Computed values

β-silicon nitride, Os replacing Si (Os(Si)), charge -1, spin 1/2, about Cs symmetry, nucleus: Si with 4 N at 1.67 to 1.78 Å, 2.71 Å from the atom with the most spin by PBEsol on HSE06 geometries -> spin density integrated over the atom's Voronoi cell 0.004 electrons
HfO2 in Pca21, F on O's site next to F on O's site, charge -1, spin 1/2, on the O site with 3 Hf at a mean 2.10 Å and the O site with 4 Hf at a mean 2.18 Å, about C1 symmetry, nucleus: Hf with 5 O at 2.10 to 2.21 Å and 2 F at 2.12 to 2.20 Å, 3.44 Å from the atom with the most spin by DD-PBE0 on HSE06 geometries (remark: this charge is never the stable one; the electron may be partly the host's own) -> spin density integrated over the atom's Voronoi cell 0.171 electrons
diamond cubic silicon in Fd-3m, substitutional Se impurity neighboring a substitutional Ga impurity (Se(Si)–Ga(Si)), charge 0, spin 1/2, about C3v symmetry, nucleus: Ga with 3 Si at 2.38 Å and 1 Se at 2.63 Å, part of the defect, 4.11 Å from the atom with the most spin by r2SCAN on HSE06 geometries (remark: probably depends on the cell's size) -> spin density integrated over the atom's Voronoi cell 0.024 electrons
A-type lanthanum oxide, Zr replacing La neighboring Si replacing La (Zr(La)–Si(La)), charge +1, spin 1/2, about Cs symmetry, nucleus: Zr with 5 O at 2.04 to 2.45 Å and 1 Si at 3.09 Å, part of the defect and with the most spin by DD-PBE0 on HSE06 geometries (remark: this charge is never the stable one) -> spin density integrated over the atom's Voronoi cell 0.520 electrons